At the PBEsol ΔSCF on r2SCAN+rVV10 geometries level, a C atom (bonded to 3 H and C; one of 3 alike) of intact adsorbed tBuOH on 0.25 ML O(hcp)/Ru(0001)-(2×2) (θ = 0.99 nm⁻²) (remark: not checked against measurements; the hole is probably overscreened in this small cell) shows a core-level C 1s binding-energy shift (relative to C bonded to 3 H and C in gaseous tBuOH, after adding the adsorbate-free surface's work function) of -0.52 eV. At the rev-vdW-DF2 level, Al(CH3)2Cp adsorbed on Al/Sc-terminated Al3Sc(111) shows an adsorption-induced change in zero-point energy of -0.02 eV, a net Bader charge of the adsorbate of -0.57 e, a ΔΦ (after minus before adsorption) at one adsorbate per 1.16 nm² of -0.30 eV and a top harmonic vibrational frequency of the adsorbed species of 3131 cm⁻¹. According to r2SCAN with semicore states, a Zn atom (bonded to 4 O at 1.92 to 1.99 Å) in non-crystalline InGaZnO4 formed by cooling at 270 kelvin per picosecond (defect-free quenched configuration #7) (remark: such values missed their lab check; a learned potential made the glass) has a nuclear quadrupole coupling constant C_Q of ⁶⁷Zn of 17.3 MHz. According to PBE0-D3(BJ)/SMD//B3LYP-D4, the aqueous cleavage of the Si-Si bond of SiH(GeH3)(SiH3)-SiH3 (a cluster model of SiGe) by water (3 further explicit waters, in pure water, direct path with no adduct) (remark: this method missed its lab check; the change with temperature is unreliable) has a base-10 logarithm of the per-bond Eyring rate (s⁻¹) in neat water at 80 °C of -9.4 and a base-10 logarithm of the per-bond Eyring rate (s⁻¹) in neat water at 160 °C of -6.8. At the one-shot HSE06 on r2SCAN+rVV10 orbitals and geometries level, a free-standing (101) film of 5 cation layers cut from polar orthorhombic (Pca21) ZrO2 (polar axis c, bare, faces named by its polarization as cut) (remark: not checked against measurements; the film left that phase as it relaxed, and what it became depends on the search) shows a slab energy in excess of the bulk crystal divided by the total area of both surfaces of 1.576 J/m² and a ΔE_tot w.r.t. the bulk P21/c phase of 791.8 meV per cation. According to rev-vdW-DF2, the reaction TiHF* → TiF* + H* on N/Ti-terminated TiN(100) (remark: this method missed its lab check) has an Ea from the adsorbed reactant of 1.70 eV. According to transition-state theory on optB88-vdW//r2SCAN+rVV10, (tert-butyl)phosphine adsorbed on methylated amorphous SiO2 with 2.8 Si-CH3/nm² and 1.4 OH/nm² (model of SiOCH) (1.45 nm² periodic slab, gas held at 10 Pa) (remark: not checked against measurements; one patch of a glass that a learned potential made; the slab may have a lower form) has a common logarithm of the fraction of sites occupied by the intact molecule at equilibrium at 250 °C, disregarding reactions of -5.5. According to r2SCAN, the complex formed by a Ti dopant on a Hf site and a N dopant on an O site (TiHf–NO) in monoclinic hafnium dioxide (charge +2, at a 3-fold site of O, C1 symmetry, local vibrational mode: the only one, mainly a stretch of O-N) (remark: its lab check passed, but had no case like this) has a Δω_harm (¹⁴N → ¹⁵N at the defect N) of -17.8 cm⁻¹ and a harmonic isotopic shift on replacing ¹⁶O with ¹⁸O at a site 1.38 Å from the defect's N of -24.7 cm⁻¹. At the r2SCAN + T-matrix and Boltzmann transport level, a Ge dopant on a B site (GeB) in cubic boron monophosphide (defect charge +1, concentration 1e20 cm⁻³, carrier-phonon scattering not included) (remark: this method missed its lab check on dopants that give free carriers) shows a lattice thermal conductivity at 300 K with defect scattering from the mass difference only of 171 W/m-K and a lattice thermal conductivity at 300 K with defect scattering from force-constant changes only of 348 W/m-K. According to HSE06 on r2SCAN+rVV10 geometries, Yb-substituted polar orthorhombic HfO2 with Yb on 12.5% of cation sites and 3.12% of the O sites vacant to compensate it (stress-free, single Hf28Yb4O62 special quasirandom structure, lowest-barrier path found without constraints for polarization reversal in 32 formula units) (remark: 4f levels left out) has a computed energy band gap (at the transition state) of 5.7 eV. According to HSE06, a Br dopant on an O site (BrO) in anatase (titanium(IV) oxide) has a minimum Br–Ti interatomic distance in charge state +1 of 2.40 angstrom and a Δr(Br) from the lattice site, q = +1 of 0.81 angstrom. At the harmonic transition-state theory on r2SCAN+rVV10//rev-vdW-DF2 level, the reaction Ti(CH3)2* + H* → Ti(CH3)* + CH4* on Si-terminated C54-TiSi2(111) (remark: the same calculation in rev-vdW-DF2 missed its lab check on barriers; a lower path, on which other bonds change too, may exist) shows a log10 of the site-normalized forward rate constant in s⁻¹ at unit coverages, 200 °C of 4.5, a log10 of the site-normalized forward rate constant in s⁻¹ at unit coverages, 300 °C of 6.1, a log10 of the site-normalized forward rate constant in s⁻¹ at unit coverages, 400 °C of 7.2 and a log₁₀(k_−1/s⁻¹), reverse step, per site with θ = 1 for each reacting adsorbate, T = 300 °C of -1.1. At the PBEsol + Boltzmann transport with a constant mean free path level, AlB2-type ScB2 in P6/mmm (r2SCAN structure) (remark: not checked against measurements) shows a transverse orbital magnetoresistance Δρ/ρ at Bλ = 100 T nm (averaged over three axes) of 0.32 %, a transverse orbital magnetoresistance Δρ/ρ at Bλ = 1000 T nm (averaged over three axes) of 17 %, a longitudinal orbital magnetoresistance Δρ/ρ at Bℓ = 100 T nm, averaged over three axes of 0.15 % and a longitudinal orbital magnetoresistance Δρ/ρ at Bℓ = 1000 T nm, averaged over three axes of 8.2 %. At the binary-encounter-Bethe (BEB) theory on Hartree-Fock orbitals with an ωB97M-V threshold level, gaseous Rh(MeCp)(CO) (name: carbonyl(methylcyclopentadienyl)rhodium) (remark: not checked against measurements; Hartree-Fock's electronic state may differ from DFT's; a ground state's spin is unsure) shows a total EI cross section (50 eV) of 20.0 Å², a total EI cross section (70 eV) of 21.4 Å², a total EI cross section (100 eV) of 21.1 Å², a total EI cross section (200 eV) of 17.2 Å², a total EI cross section (500 eV) of 10.3 Å² and a total EI cross section (1000 eV) of 6.31 Å². According to transition-state theory on ωB97M-V//r2SCAN+rVV10 with a CCSD(T) cluster correction, the reaction Cl* + H* → HCl(g) (recombinative desorption; both atoms leave one Ge atom) with both atoms from the first of two neighbouring top atoms that aren't dimerised (GeH-Cl and GeH-H) on otherwise H-covered Si(001)-2×1, with its top two layers of Ge (2.36 nm² surface cell) (remark: r2SCAN+rVV10 missed its lab check on barriers) has a common logarithm of the reaction rate constant over the barrier (s⁻¹) at T = 400 °C of -1.5, a common logarithm of the reaction rate constant over the barrier (s⁻¹) at T = 600 °C of 2.0, a common logarithm of the reaction rate constant over the barrier (s⁻¹) at T = 800 °C of 4.3 and a common logarithm of the reaction rate constant over the barrier (s⁻¹) at T = 1000 °C of 5.8. At the LAK on r2SCAN geometries level, an In atom (bonded to 5 O; 3.99 Å from the defect) at an O vacancy holding one H (charge -1; as H on metal; the missing O was bonded to 3 In and 1 Zn; nearest metals Zn at 1.8 Å, In at 1.8 Å, In at 2.2 Å, Zn at 2.9 Å and In at 3.2 Å) in In-Zn-O in the amorphous phase (In:Zn at. ratio 2:1) (remark: such values missed their lab check, which had only other elements; a learned potential made the glass; it may ionize in a larger cell; metals trap two of the electrons, and in HSE06 such forms are almost never as stable as charge +1) shows a quadrupole coupling constant C_Q of ¹¹⁵In of -147 MHz. According to r2SCAN+rVV10, Y-substituted polar orthorhombic Hf0.5Zr0.5O2 with Y on 6.25% of cation sites and 1.56% of the O sites vacant to compensate it ((111) film, +1% biaxial strain, one Hf15Zr15Y2O63 SQS) (remark: not checked against measurements) has a direction-averaged clamped-strain static permittivity of 24.1, a through-thickness static dielectric constant at fixed strain of 23.1, a ⟨ε∞⟩ of 4.81, a static dielectric constant along the long a axis at fixed strain of 20.5, a static dielectric constant along b at fixed strain of 25.4 and a static dielectric tensor component ε33 at fixed strain, with 3 along the polar axis c of 26.4. At the PBEsol on rescaled r2SCAN geometries level, a self-supporting film (orientation (111), thickness 0.67 nm) of iridium in No. 225 (3 layers of atoms, upper face decorated with ordered nitrogen adatoms (7.8 nm⁻²), J ∥ [1-21], T = 300 K) (remark: not checked against measurements) shows a Sharvin conductance per width GSh/W at a Fermi-level offset of -0.2 eV of 12.5 G₀/nm, a Sharvin conductance per width GSh/W at a Fermi-level offset of -0.1 eV of 12.1 G₀/nm, a Sharvin conductance per width GSh/W at a Fermi-level offset of +0.1 eV of 11.2 G₀/nm and a Sharvin conductance per width GSh/W at a Fermi-level offset of +0.2 eV of 10.8 G₀/nm. According to HSE06 on r2SCAN geometries, an H atom (of a hydroxyl; nearest O at 0.980 and 2.09 Å; its O has Zn at 2.16 Å (which has 4 O), In at 2.31 Å (6 O), In at 2.34 Å (6 O)) at interstitial H (charge -1; as a hydroxyl; nearest metals Zn at 2.5 Å, In at 2.6 Å, In at 2.6 Å, In at 3.0 Å and In at 3.3 Å) in In-Ga-Zn oxide (amorphous, 10:1:1 metal atomic ratio) (remark: such values missed their lab check, which had only other elements; a learned potential made the glass; it may ionize in a larger cell; metals trap two of the electrons, and in HSE06 such forms are almost never as stable as charge +1) has a ²H C_Q of 0.258 MHz and a quadrupole asymmetry parameter η of 0.07. According to PBEsol (partly with r2SCAN force constants) + T-matrix and Boltzmann transport, a Mo dopant on a Ga site (MoGa) in zinc-blende gallium monoarsenide in No. 216 (1 × 10^20 defects per cm^3, each with charge +1 and 2 unpaired electrons, no phonon scattering by free carriers) (remark: the same calculation in r2SCAN missed its lab check on dopants that give free carriers; the defect's scattering is probably a little low; leaves out scattering by the defect's spin or reorientation; from a small supercell, whose images affect the defect strongly) has a mean phonon relaxation rate due to defect scattering at 0.5 THz of 0.034 ns⁻¹, a mean phonon relaxation rate due to defect scattering at 1 THz of 0.80 ns⁻¹, a mean phonon relaxation rate due to defect scattering at 1.5 THz of 8.2 ns⁻¹, a mean phonon relaxation rate due to defect scattering at 2 THz of 38 ns⁻¹, a mean phonon relaxation rate due to defect scattering at 3 THz of 42 ns⁻¹ and a mean phonon relaxation rate due to defect scattering at 4 THz of 13 ns⁻¹. At the r2SCAN+rVV10 level, the reaction H(g) + Cl* → HCl(g) (abstraction by a radical) at a surface Ge atom on Cl/Ge(111) (1.25 nm² surface cell) (remark: not checked against measurements) shows a precursor-state adsorption energy before reaction (negative = bound) of -0.04 eV, a reaction energy from separated reactants to separated products of -0.93 eV, a pre-desorption reaction energy, from separated reactants to adsorbed products of -1.08 eV and a desorption energy of the gas-phase product of 0.14 eV. At the B2GP-PLYP-D3(BJ)//ωB97X-D3(BJ) level, gaseous AlMeI (name: iodo(methyl)aluminium) shows an adiabatic ionization energy of 6.64 eV. At the r2SCAN with HSE06 band edges level, a H dopant on a N site (HN) in Al7BN8 in No. 8 (chemically ordered alloy, host site 2a with 1 B/3 Al coordination, d_avg = 1.83 Å, Δμ = 0 relative to the pure elements) (remark: not checked against measurements) shows a defect formation enthalpy with the Fermi energy at midgap of 3.66 eV and a stable charge state q at midgap EF of 2 e. At the PBEsol + transition-state theory with r2SCAN vibrations level, the silicon vacancy on the Si/Zr-terminated (111) face of ZrSi in the CrB structure (most stable termination, unreconstructed) (remark: the same calculation in r2SCAN missed its lab check on pure metals' adatoms) shows a base-10 logarithm of the defect diffusion coefficient (cm²/s) parallel to [1-10] at 300 °C of -28.4, a log10 of the surface-layer thickness–diffusivity product for mass transport (δD, cm^3 s^-1), 100 °C, along [1-10], at exact stoichiometry of -79.7, a log10 of the surface-layer thickness–diffusivity product for mass transport (δD, cm^3 s^-1), 300 °C, along [1-10], at exact stoichiometry of -54.9 and a log10 of the surface-layer thickness–diffusivity product for mass transport (δD, cm^3 s^-1), 400 °C, along [1-10], at exact stoichiometry of -48.0.